DFT results

NiCuIn in P3m1, No. 156
functional: r2SCAN meta-GGA
formation enthalpy: 0.21 eV per atom